Relaxed structures from a DFT study of Mn on Al's site at the Al core of the 30° Shockley partial in AlAs (F-43m)

They can include metastable forms and reference structures, such as a clean host or a free molecule. Learned potentials proposed many of the starting structures, and made any amorphous part.

The defect in the dipole's cell (Al287As288Mn, charge +2, net moment 4 μB), relaxed in r2SCAN:
576
Lattice="21.4726 -19.6914 0.9582 20.3661 19.6914 -0.876 0 0 16.0645" pbc="T T T"
As 12.512 9.411 -0.371
Al 14.847 10.224 -0.259
Al 28.766 10.238 -0.315
As 17.217 6.141 -0.2
As 24.183 6.133 -0.16
Al 19.54 6.952 -0.165
Al 26.488 6.959 -0.212
As 19.512 9.41 -0.189
As 26.462 9.41 -0.229
Al 21.832 10.224 -0.181
As 14.873 12.693 -0.247
As 21.833 12.682 -0.156
Al 17.208 13.505 -0.171
Al 24.147 13.499 -0.183
As 21.941 2.854 -0.072
Al 17.286 3.686 -0.128
Al 24.244 3.678 -0.089
As 17.271 15.97 -0.099
As 24.169 15.957 -0.114
Al 19.608 16.805 -0.067
Al 15.241 0.416 0.046
As 12.996 -0.461 0.128
As 19.764 -0.416 0.061
As 26.686 -0.429 0.093
Al 22.071 0.4 0.054
Al 19.901 -2.87 0.175
Al 13.016 -2.923 0.279
Al 26.89 -2.884 0.257
As 29.333 -6.97 0.398
As 31.672 -3.625 0.404
Al 10.743 -6.305 0.46
Al 31.66 -6.117 0.491
As 10.779 -3.896 0.466
As 8.401 -7.014 0.588
Al 6.102 -2.902 0.702
Al 34.029 -2.857 0.777
As 6.149 -0.43 0.84
Al 3.911 0.443 0.94
As 41.265 -0.421 1.031
As 34.206 -0.376 1.067
Al 38.971 0.421 1.073
As 4.238 2.885 1.194
Al 6.599 3.682 1.267
Al 34.573 3.775 1.437
As 6.654 6.142 1.372
As 34.59 6.213 1.492
Al 9 6.924 1.558
Al 11.345 10.248 1.616
As 11.441 2.817 1.666
As 32.25 3.056 1.665
As 13.707 6.135 1.714
Al 29.936 7.037 1.678
As 29.934 9.473 1.685
As 9.596 -0.615 1.751
Al 13.764 3.676 1.79
As 27.654 6.156 1.794
Al 16.038 6.951 1.793
Al 23.02 6.95 1.847
As 16.021 9.413 1.761
As 22.991 9.406 1.825
Al 18.349 10.226 1.816
Al 25.303 10.223 1.788
As 18.364 12.688 1.839
As 25.297 12.677 1.81
As 18.459 2.861 1.905
As 25.409 2.86 1.928
Al 20.773 3.678 1.924
Al 27.698 3.702 1.859
As 20.706 6.134 1.853
Al 20.688 13.507 1.86
As 20.739 15.969 1.934
Al 23.061 16.803 1.92
Al 21.084 -15.982 2.145
As 16.311 -0.414 2.109
As 23.237 -0.427 2.08
As 30.105 -0.431 2.077
Al 11.787 0.403 2.055
Al 18.614 0.41 2.07
Al 25.526 0.407 2.075
Al 32.242 0.683 2.089
As 18.763 -16.813 2.172
As 21.146 -13.524 2.234
Al 23.471 -12.708 2.248
As 21.075 -3.694 2.193
Al 16.44 -2.869 2.214
Al 23.389 -2.881 2.205
Al 16.538 -12.676 2.289
As 16.532 -10.226 2.323
As 23.491 -10.247 2.282
Al 18.848 -9.416 2.28
Al 25.818 -9.438 2.33
As 18.821 -6.961 2.268
As 25.809 -6.975 2.307
Al 14.182 -6.159 2.347
Al 21.137 -6.15 2.256
As 14.141 -3.703 2.308
As 28.095 -3.696 2.3
Al 28.136 -6.163 2.381
Al 9.563 -3.015 2.391
Al 30.422 -2.872 2.356
As 30.494 -10.288 2.476
Al 11.892 -9.438 2.46
As 11.88 -6.995 2.493
As 32.836 -6.96 2.524
Al 7.239 -6.206 2.609
Al 35.179 -6.171 2.706
As 7.253 -3.757 2.661
Al 7.499 0.413 2.729
As 35.234 -3.697 2.77
Al 37.593 -2.893 2.87
As 2.84 -0.424 2.955
Al 0.552 0.422 2.998
As 37.8 -0.431 3.054
Al 35.529 0.426 3.079
As 7.82 2.822 3.261
As 35.682 2.88 3.404
Al 33.436 7.012 3.524
Al 10.19 3.586 3.607
As 10.182 6.07 3.595
As 12.512 9.409 3.647
Al 31.103 3.852 3.689
As 31.104 6.271 3.671
Al 12.511 6.931 3.7
Al 28.772 10.256 3.708
As 14.945 2.856 3.838
As 17.211 6.133 3.817
Al 26.491 6.968 3.804
As 19.513 9.409 3.828
As 26.468 9.421 3.789
Al 14.846 10.226 3.757
Al 21.833 10.227 3.836
As 14.868 12.697 3.768
Al 17.204 13.505 3.846
Al 24.162 13.51 3.833
As 21.947 2.858 3.945
As 28.866 2.88 3.866
Al 17.275 3.675 3.893
Al 24.248 3.684 3.928
As 24.187 6.139 3.858
Al 19.535 6.95 3.853
As 21.844 12.689 3.86
As 17.259 15.969 3.921
As 24.216 15.975 3.901
Al 19.594 16.801 3.951
As 22.225 -16.81 4.147
As 19.797 -0.419 4.078
As 26.688 -0.429 4.105
Al 15.086 0.409 4.083
Al 22.091 0.405 4.078
Al 28.96 0.421 4.075
Al 17.628 -15.974 4.196
Al 24.558 -15.983 4.166
Al 19.994 -12.697 4.249
As 17.608 -3.694 4.219
As 24.574 -3.7 4.234
Al 19.914 -2.873 4.193
As 12.749 -0.428 4.191
As 17.674 -13.517 4.282
As 24.628 -13.524 4.259
Al 26.962 -12.714 4.329
As 20.003 -10.239 4.285
Al 15.378 -9.42 4.343
Al 22.325 -9.426 4.286
As 15.354 -6.97 4.339
As 22.306 -6.967 4.272
Al 24.629 -6.16 4.302
Al 17.663 -6.149 4.279
Al 12.957 -2.881 4.3
Al 26.892 -2.883 4.277
As 13.07 -10.245 4.433
As 26.993 -10.248 4.35
As 29.339 -6.961 4.412
As 31.697 -3.618 4.413
Al 29.328 -9.441 4.459
Al 10.687 -6.142 4.485
Al 31.669 -6.116 4.503
As 10.644 -3.654 4.497
As 8.392 -6.987 4.609
Al 6.174 -2.9 4.714
Al 34.069 -2.887 4.778
As 6.434 -0.435 4.808
Al 4.094 0.412 4.928
As 34.379 -0.433 5.089
As 41.214 -0.425 5.056
Al 38.931 0.424 5.098
Al 32.234 0.678 5.078
As 4.267 2.869 5.201
Al 6.616 3.673 5.266
Al 34.59 3.782 5.436
As 6.663 6.137 5.376
As 34.596 6.217 5.512
Al 9.005 6.926 5.567
Al 11.346 10.25 5.631
As 11.398 2.787 5.707
As 32.284 3.025 5.652
As 13.695 6.118 5.734
Al 29.944 7.024 5.7
As 29.937 9.462 5.702
Al 13.741 3.652 5.816
As 27.656 6.157 5.808
Al 16.029 6.942 5.809
As 16.017 9.407 5.775
As 22.988 9.406 5.842
Al 18.346 10.223 5.831
Al 25.3 10.22 5.805
As 25.291 12.672 5.833
As 18.462 2.862 5.918
As 25.412 2.859 5.945
Al 20.775 3.679 5.939
Al 27.698 3.705 5.863
As 20.706 6.135 5.869
Al 23.019 6.951 5.863
As 18.363 12.687 5.852
Al 20.688 13.508 5.873
As 20.743 15.97 5.942
Al 23.064 16.808 5.922
As 16.327 -0.421 6.064
As 23.253 -0.423 6.108
As 30.26 -0.379 6.07
Al 18.622 0.41 6.057
Al 25.548 0.407 6.101
As 18.755 -16.811 6.19
Al 21.078 -15.978 6.163
As 21.143 -13.52 6.25
As 21.081 -3.691 6.216
Al 16.439 -2.875 6.214
Al 23.396 -2.879 6.226
Al 16.544 -12.673 6.306
Al 23.467 -12.698 6.265
As 16.535 -10.224 6.345
As 23.493 -10.239 6.297
Al 18.851 -9.414 6.299
Al 25.822 -9.43 6.348
As 18.823 -6.959 6.29
As 25.819 -6.964 6.323
Al 14.185 -6.167 6.347
Al 21.14 -6.148 6.276
As 14.141 -3.712 6.285
As 28.12 -3.679 6.312
Al 11.659 0.389 6.273
Al 11.893 -9.447 6.441
As 11.882 -7.004 6.438
Al 28.148 -6.151 6.397
Al 30.447 -2.841 6.355
As 30.496 -10.285 6.489
As 32.837 -6.957 6.542
Al 7.232 -6.215 6.641
Al 9.536 -3.011 6.63
Al 35.18 -6.175 6.729
As 7.23 -3.77 6.717
As 35.234 -3.701 6.8
Al 37.59 -2.889 6.895
As 2.866 -0.416 6.902
Al 0.571 0.423 6.97
Al 7.367 0.438 6.952
As 37.777 -0.423 7.096
Al 35.511 0.469 7.132
As 9.54 -0.606 7.253
As 7.781 2.857 7.298
As 35.679 2.907 7.424
Al 33.436 7.024 7.54
Al 10.166 3.605 7.637
As 10.173 6.083 7.613
Al 31.109 3.782 7.686
As 31.123 6.218 7.681
Al 12.507 6.936 7.716
As 12.512 9.413 7.662
Al 28.766 10.237 7.724
As 17.215 6.143 7.833
Al 26.488 6.958 7.822
As 19.51 9.411 7.845
As 26.462 9.409 7.805
Al 14.848 10.223 7.772
As 14.873 12.692 7.785
As 14.967 2.858 7.851
As 28.859 2.893 7.882
Al 17.285 3.688 7.905
Al 24.246 3.68 7.944
As 24.183 6.134 7.874
Al 19.538 6.953 7.869
Al 21.83 10.225 7.853
As 21.831 12.684 7.877
Al 17.208 13.506 7.861
Al 24.145 13.5 7.851
As 17.271 15.972 7.937
As 24.168 15.958 7.92
As 21.943 2.856 7.961
Al 19.609 16.805 7.966
As 19.767 -0.415 8.097
As 26.765 -0.42 8.111
Al 15.239 0.416 8.079
Al 22.075 0.402 8.094
Al 29.046 0.457 8.056
As 22.231 -16.81 8.156
Al 17.634 -15.969 8.218
Al 24.566 -15.985 8.171
As 17.592 -3.687 8.236
As 24.592 -3.691 8.249
Al 19.902 -2.87 8.209
As 12.994 -0.461 8.161
As 17.677 -13.513 8.3
As 24.631 -13.525 8.266
Al 19.997 -12.694 8.268
Al 26.967 -12.723 8.338
As 20.008 -10.237 8.302
Al 22.33 -9.422 8.304
As 22.315 -6.963 8.288
Al 24.638 -6.152 8.318
Al 17.653 -6.143 8.296
Al 13.015 -2.923 8.312
Al 26.915 -2.878 8.292
As 26.995 -10.254 8.364
As 13.051 -10.221 8.45
Al 15.369 -9.414 8.361
As 15.34 -6.961 8.358
As 29.338 -6.961 8.429
As 31.686 -3.616 8.43
Al 29.329 -9.443 8.475
Al 10.743 -6.306 8.493
Al 31.667 -6.115 8.521
As 10.778 -3.896 8.499
As 8.401 -7.015 8.624
Al 6.101 -2.901 8.736
Al 34.053 -2.896 8.804
As 6.148 -0.429 8.874
Al 3.909 0.444 8.974
As 34.324 -0.424 9.103
As 41.269 -0.421 9.062
Al 38.978 0.425 9.106
As 4.237 2.885 9.226
Al 6.598 3.683 9.299
As 6.653 6.143 9.404
Al 34.604 3.785 9.473
As 34.595 6.219 9.527
Al 9 6.925 9.59
Al 11.343 10.25 9.649
Al 32.279 0.663 9.672
As 11.441 2.817 9.698
As 32.28 3.044 9.705
As 13.706 6.136 9.746
Al 29.952 7.009 9.707
As 29.941 9.451 9.712
As 9.595 -0.615 9.784
Al 13.764 3.677 9.822
As 27.66 6.154 9.823
Al 16.036 6.953 9.827
As 16.019 9.415 9.795
Al 18.347 10.228 9.849
Al 25.302 10.222 9.821
As 25.296 12.677 9.843
As 18.458 2.862 9.936
Al 27.699 3.703 9.898
As 20.705 6.135 9.886
Al 23.019 6.951 9.88
As 22.989 9.407 9.858
As 18.361 12.69 9.873
Al 20.685 13.509 9.894
As 25.415 2.857 9.957
Al 20.773 3.679 9.955
As 20.736 15.97 9.969
Al 23.058 16.804 9.954
As 16.309 -0.414 10.141
As 23.271 -0.422 10.105
As 30.198 -0.41 10.14
Al 11.785 0.403 10.087
Al 18.612 0.41 10.102
Al 25.573 0.404 10.101
As 18.762 -16.809 10.208
Al 21.085 -15.98 10.178
As 21.083 -3.689 10.223
Al 16.439 -2.87 10.246
Al 23.399 -2.877 10.236
As 21.147 -13.521 10.266
Al 16.544 -12.673 10.324
Al 23.473 -12.705 10.28
As 23.494 -10.243 10.314
Al 18.851 -9.413 10.312
As 18.825 -6.958 10.3
As 25.818 -6.967 10.34
Al 21.142 -6.146 10.287
As 14.141 -3.705 10.339
As 28.119 -3.683 10.336
As 16.535 -10.224 10.355
Al 25.822 -9.433 10.362
Al 14.181 -6.162 10.379
Al 28.146 -6.155 10.416
Al 9.563 -3.015 10.424
Al 30.456 -2.876 10.403
As 30.494 -10.287 10.507
Al 11.894 -9.444 10.491
As 11.88 -7 10.524
As 32.834 -6.957 10.56
Al 7.238 -6.206 10.642
Al 35.18 -6.179 10.742
As 7.252 -3.756 10.694
As 35.235 -3.712 10.811
Al 7.498 0.414 10.762
Al 37.588 -2.889 10.906
As 2.837 -0.423 10.989
Al 0.548 0.422 11.034
As 37.803 -0.424 11.082
Al 35.542 0.458 11.153
As 7.819 2.822 11.293
As 35.68 2.907 11.459
Al 10.189 3.587 11.639
As 10.181 6.07 11.627
Al 33.439 7.008 11.564
As 31.117 6.232 11.698
Al 12.51 6.933 11.732
As 12.511 9.411 11.679
Al 28.776 10.248 11.734
Al 31.101 3.801 11.764
As 17.21 6.134 11.85
Al 26.494 6.966 11.836
As 26.469 9.418 11.819
Al 14.844 10.228 11.792
As 14.864 12.698 11.808
As 14.944 2.856 11.87
As 28.856 2.881 11.907
Al 17.275 3.676 11.925
As 24.19 6.137 11.887
Al 19.534 6.95 11.885
As 19.512 9.41 11.86
Al 21.833 10.228 11.868
As 21.843 12.689 11.892
Al 17.199 13.507 11.88
Al 24.161 13.51 11.865
As 24.215 15.975 11.933
As 21.949 2.857 11.973
Al 24.25 3.682 11.957
As 17.253 15.972 11.957
Al 19.589 16.802 11.986
As 19.802 -0.418 12.103
As 26.738 -0.424 12.132
Al 15.085 0.409 12.115
Al 22.1 0.404 12.098
As 22.223 -16.81 12.181
Al 17.629 -15.968 12.236
Al 24.556 -15.984 12.199
As 17.61 -3.694 12.25
Al 19.915 -2.873 12.222
As 12.748 -0.429 12.223
Al 29.022 0.441 12.155
As 17.678 -13.511 12.318
As 24.627 -13.525 12.291
Al 19.997 -12.694 12.282
As 20.005 -10.236 12.317
Al 22.327 -9.424 12.318
As 22.308 -6.964 12.303
Al 24.632 -6.157 12.333
Al 17.664 -6.148 12.31
As 24.58 -3.696 12.264
Al 12.957 -2.882 12.332
Al 26.901 -2.881 12.313
Al 26.961 -12.715 12.361
As 26.993 -10.25 12.383
Al 15.378 -9.42 12.377
As 15.355 -6.97 12.37
As 29.338 -6.963 12.447
As 13.069 -10.248 12.465
Al 29.327 -9.442 12.492
Al 10.688 -6.144 12.516
Al 31.665 -6.108 12.541
As 10.644 -3.656 12.528
As 31.697 -3.614 12.47
As 8.394 -6.993 12.637
Al 6.173 -2.899 12.747
Al 34.079 -2.868 12.818
As 6.432 -0.434 12.841
Al 4.092 0.412 12.961
As 34.356 -0.435 13.067
As 41.207 -0.424 13.092
Al 38.92 0.42 13.14
As 4.266 2.868 13.233
Al 6.616 3.672 13.298
As 6.662 6.136 13.408
Al 34.564 3.803 13.501
As 34.605 6.237 13.553
Al 9.004 6.925 13.599
As 11.398 2.787 13.739
As 32.277 3.051 13.724
Al 29.95 7.015 13.726
As 29.939 9.456 13.726
Al 11.344 10.251 13.664
Al 13.741 3.652 13.848
As 13.695 6.117 13.766
As 27.657 6.156 13.839
Al 16.029 6.942 13.842
As 16.016 9.406 13.809
Al 25.301 10.218 13.835
As 18.463 2.861 13.949
Al 27.693 3.705 13.912
As 20.707 6.133 13.899
Al 23.021 6.949 13.893
As 22.989 9.404 13.873
Al 18.345 10.223 13.863
As 18.363 12.686 13.884
As 25.292 12.671 13.863
Al 20.688 13.507 13.905
As 25.408 2.856 13.974
Al 20.776 3.678 13.968
As 20.742 15.969 13.974
Al 23.064 16.808 13.955
As 16.328 -0.421 14.093
As 23.249 -0.425 14.128
Al 18.625 0.409 14.084
Al 25.546 0.402 14.117
Mn 32.366 0.616 14.051
As 18.752 -16.814 14.227
Al 21.074 -15.981 14.198
As 21.079 -3.691 14.245
Al 16.44 -2.875 14.245
As 30.154 -0.433 14.178
As 21.14 -13.523 14.283
Al 16.549 -12.664 14.342
Al 23.464 -12.703 14.298
As 23.487 -10.245 14.33
Al 18.853 -9.41 14.332
As 18.824 -6.956 14.322
Al 21.14 -6.147 14.307
As 14.142 -3.712 14.316
As 28.091 -3.712 14.35
Al 23.393 -2.88 14.254
Al 11.66 0.389 14.305
As 16.538 -10.216 14.378
Al 25.815 -9.44 14.38
As 25.805 -6.979 14.356
Al 14.185 -6.166 14.378
Al 28.131 -6.172 14.431
Al 30.407 -2.859 14.41
As 30.495 -10.287 14.521
Al 11.893 -9.447 14.473
As 11.882 -7.004 14.469
As 32.833 -6.958 14.577
Al 7.234 -6.217 14.669
As 7.231 -3.772 14.747
Al 9.537 -3.012 14.661
Al 35.173 -6.167 14.769
As 35.22 -3.695 14.848
Al 37.576 -2.888 14.931
As 2.864 -0.416 14.935
Al 0.568 0.421 15.004
Al 7.368 0.438 14.983
As 37.758 -0.424 15.141
Al 35.477 0.446 15.135
As 9.541 -0.606 15.284
As 7.781 2.857 15.33
As 35.672 2.893 15.462
As 10.173 6.083 15.645
Al 33.427 7.031 15.577
Al 10.167 3.604 15.669
Al 31.1 3.816 15.715
As 31.106 6.25 15.731
Al 12.507 6.935 15.748
As 14.968 2.858 15.883
As 28.854 2.885 15.917
Al 28.956 0.432 16.093
As 22.231 -16.812 16.188
Al 24.565 -15.987 16.203
Al 17.621 -15.974 16.252
As 17.676 -13.517 16.334
As 24.629 -13.528 16.299
Al 19.993 -12.698 16.301
As 20.005 -10.241 16.334
Al 22.325 -9.427 16.337
As 22.306 -6.969 16.321
Al 17.653 -6.143 16.328
As 17.591 -3.687 16.268
As 24.573 -3.702 16.282
Al 26.966 -12.727 16.371
As 26.993 -10.259 16.397
Al 15.368 -9.411 16.394
As 15.339 -6.958 16.39
Al 24.628 -6.161 16.35
As 13.05 -10.214 16.485
Al 29.326 -9.448 16.508
